PBEsol on HSE06 geometries predicts that the germanium-manganese pair (Ge_Ga–Mn_Ga) in wurtzite gallium nitride [P63mc] (charge 0, spin 5/2, about C1 symmetry, nucleus: Ga with 4 N at 1.90 to 1.96 Å, 3.18 Å from the atom with the most spin) has an e²qQ/h for ⁶⁹Ga of -11.2 MHz and a ∫(ρ↑ − ρ↓) dV over the atom's Voronoi cell of 0.015 electrons.
HSE predicts that the lithium-hydrogen pair (Li_Ga–H_i) in beta-gallium oxide [C2/m] (charge 0, spin 1/2, on the Ga site with 4 O at a mean 1.84 Å, about C1 symmetry, nucleus: Ga with 4 O at 1.82 to 1.89 Å, 1.89 Å from the atom with the most spin) (remark: the sign means little, as η is near 1) has an e²qQ/h for ⁶⁹Ga of -23.1 MHz and a η_EFG of 0.98.